Computed values

[rev-vdW-DF2] the reaction RhH(PF3)4* → RhH(PF3)3* + PF3* on Rh(111) precovered with 1.9 PF3 per nm², 1.57 nm² cell: Rh-P bond length in the transition state (breaking bond) = 2.80 Å, ν‡ (magnitude of the imaginary frequency, fixed slab) = 55 1/cm, net Bader charge on the adsorbate in the activated complex = -0.43 e, ZPE correction to E_a,fwd = 0.00 eV